Calculated properties

DFT-r2SCAN run on monoclinic SnGe5SeTe5 [No. 8], +3% uniaxial strain along [001], other dimensions held finished: hole mass (harmonic mean over directions) = 0.342 m_e, energy relative to the unstrained cell = 5.910 meV/atom, uniaxial stress, positive in tension = 2.240 GPa
DFT-PBEsol run on orthorhombic ZrHfPb2F12 [No. 21] (remark: doubtful) finished: hole mass (harmonic mean over directions) = 0.877 m_e
rev-vdW-DF2 run on trigonal Mo2S2SeTe [No. 156] finished: hole mass (harmonic mean over directions) = 1.073 m_e
DFT-r2SCAN run on Cs2TlAlCl6 [Fm-3m], +0.75% biaxial strain in the (111) plane finished: hole mass (harmonic mean over directions) = 1.361 m_e, energy relative to the unstrained cell = 0.166 meV/atom, mean in-plane stress, positive in tension = 0.188 GPa
DFT-r2SCAN run on orthorhombic AlScCu2Se4 [No. 39] (remark: doubtful) finished: hole mass (harmonic mean over directions) = 0.730 m_e
DFT (LDA) run on monoclinic C2H6Cd [No. 14], at 2 GPa (remark: doubtful) finished: hole mass (harmonic mean over directions) = 1.912 m_e
r2SCAN+D3(BJ) run on CH8N4O4Te [P-1], +1% biaxial strain in the (100) plane finished: hole mass (harmonic mean over directions) = 2.652 m_e, energy relative to the unstrained cell = 0.060 meV/atom, mean in-plane stress, positive in tension = 0.071 GPa
AK13 run on triclinic C9H5N [No. 2], -0.75% biaxial strain in the (001) plane finished: hole mass (harmonic mean over directions) = 9.279 m_e
DFT (LDA) run on monoclinic ThK4O4 [No. 12] (remark: doubtful) finished: hole mass (harmonic mean over directions) = 3.012 m_e
vdW-DF2 run on monoclinic P2O3 [No. 11] (remark: doubtful) finished: hole mass (harmonic mean over directions) = 2.901 m_e
DFT-PBEsol run on tetragonal CuC4N6 [No. 136], on the lattice of MnC4N6 (remark: doubtful) finished: hole mass (harmonic mean over directions) = 2.553 m_e
DFT-HSE06 run on orthorhombic tridymite (SiO2) [C2221] (remark: doubtful) finished: hole mass (harmonic mean over directions) = 2.307 m_e
DFT-r2SCAN run on Mg3P2O8 [Cmce], -1% biaxial strain in the (001) plane (remark: doubtful) finished: hole mass (harmonic mean over directions) = 2.530 m_e
DFT-r2SCAN run on rhombohedral LiNCO [No. 148] finished: hole mass (harmonic mean over directions) = 2.921 m_e
HSE12 run on XeC2O4F2 [C2/m] (remark: doubtful) finished: hole mass (harmonic mean over directions) = 4.760 m_e
HSE06+D3(BJ) run on As4Se2S3 [C2/c], -1.2% uniaxial strain along [100] (remark: doubtful) finished: hole mass (harmonic mean over directions) = 0.466 m_e